A C atom (bonded to 2 H, O and C; C-O 1.46 Å, C-C 1.50 Å) of intact adsorbed Si(OEt)4 on monoclinic HfO2(-111) fluorinated to 18.3 F atoms/nm² (at a coverage of 0.76/nm²) was studied in HSE06 ΔSCF on r2SCAN+rVV10 geometries (remark: not checked against measurements; the surface is metastable, as it has a lower form; a bond of the surface opens), where its ΔEB C 1s (ref. C bonded to 2 H, O and C in gaseous TEOS) equals 0.93 eV.
Within r2SCAN ΔSCF on r2SCAN+rVV10 geometries, a C atom (in a molecule with no bond to the surface; bonded to 3 H and N) of intact adsorbed MeNHNH2 on α-cristobalite SiO2(101) with 4.9 single silanols per nm² (coverage 0.61 per nm²) (remark: not checked against measurements) is found to have a core-level C 1s binding-energy shift (relative to C bonded to 3 H and N in gaseous MeNHNH2) of 0.31 eV, an initial-state part of the C 1s shift (relative to C bonded to 3 H and N in gaseous MeNHNH2) of 1.05 eV and a final-state (screening) part of the C 1s shift (relative to C bonded to 3 H and N in gaseous MeNHNH2) of -0.74 eV.
A C atom (in a molecule with no bond to the surface; bonded to H, 2 C and Ru; C-C 1.41 to 1.42 Å, C-Ru 2.25 Å; one of 6 alike) of intact adsorbed (benzene)(1,3-cyclohexadiene)ruthenium on am-Al2O3 with a surface OH concentration of 7.2 per nm² (at a coverage of 0.90/nm²) was studied in HSE06 ΔSCF on r2SCAN+rVV10 geometries (remark: not checked against measurements; one small patch, and a learned potential made the glass; the surface is metastable, as it has a lower form), where its core-level C 1s binding-energy shift (relative to C bonded to H, 2 C and Ru in gaseous Ru(C6H6)(chd), a mean over 6 such atoms) equals -0.51 eV.